Computed values

Within r2SCAN meta-GGA, Zn₂BeMgTe₄ (space group R3m) is found to have a formation energy from the elements of -0.62 eV/atom.

Within PET-OMAD-S (machine-learned potential), Al₄RhSrSi₂ (space group P4/mmm) is found to have a formation energy from the elements of -0.55 eV/atom.

B₄N₂PAs (space group R3m) was studied in optB88-vdW (remark: doubtful: it includes the strain energy of another functional's geometry), where its formation energy from the elements equals -0.18 eV/atom.

Within PET-OMat-S (machine-learned potential), TiHfN₂ (space group Pmmn) is found to have a formation energy from the elements of -1.79 eV/atom.